Q: What does DFT (PBEsol) give for TaCoAl2 (P4/mmm)?
A: The cell volume per atom is 13.7 Å3/atom.

Task: estimate the HSE06 hybrid DFT result for a neutral C interstitial in PtPd3 (I4/mmm) (32-atom cell, Pd-rich) (remark: doubtful: it includes the strain energy of another functional's geometry).
Answer: formation energy 0.15 eV

Q: What does DFT-LDA give for iron-site chromium (Cr(Fe)) in Fe1 H3 Na1 (P63/mmc, #194) (1 in 6) (remark: doubtful: it includes the strain energy of another functional's geometry)?
A: The substitution energy is 0.53 eV.

Q: What does HSE12s+SOC give for Ga5 P4 Sb1 (I-4, #82)?
A: The calculated E_g is 1.89 eV.

Task: estimate the GAM result for a (11-20) surface slab of Al4 Co2 Pt1 Ru1 (about 8 Å thick ({110} on the underlying cubic axes), with Ga for the outermost Al).
Answer: E_vac − E_F 4.64 eV

Q: What does DFT-LDA give for the neutral strontium self-interstitial (Sr(i)) in Cd1 Cl6 Cs2 Sr1 (Fm-3m, #225) (30-atom cell, from the pure elements) (remark: doubtful: it includes the strain energy of another functional's geometry)?
A: The formation energy is 0.94 eV.

Q: What does DFT (PBEsol) give for Fe1 Ir1 Ru1 Si1 (F-43m, #216)?
A: The density of states within about 0.2 eV of the Fermi energy is 0.692 states/eV per atom, the mean carrier speed at the Fermi energy is 2.715 10⁵ m/s, the spin polarization near the Fermi level is -53.66 %, the polycrystalline shear modulus in the Voigt-Reuss-Hill approximation is 108.0 GPa, the VRH Young's modulus is 286.4 GPa and the elastic stiffness constant C11 is 399.2 GPa.

Q: What does DFT (PBEsol) give for the (1 1 0) surface of Al1 Co5 Ga4 (P4/mmm, #123) (6.0 Å film)?
A: The density of states within about 0.2 eV of the Fermi energy is 0.965 states/eV per atom.